First-principles data

Calculations on zinc-blende AlP (F-43m) (+3.6% uniaxial strain along [110], other dimensions held) with r2SCAN (remark: without LO-TO splitting) yield a highest-frequency Γ mode without LO–TO splitting of 428 cm-1. In experiments on unstrained AlP (zincblende, F-43m), the zone-centre TO phonon is 439.4 cm⁻¹ (single crystal).
With MACE-MPA-0 (machine-learned potential), we obtain for lanthanum dititanate pyrochlore (+2% equibiaxial strain in (001)) (remark: without LO-TO splitting) a highest-frequency Γ mode without LO–TO splitting of 678 cm-1.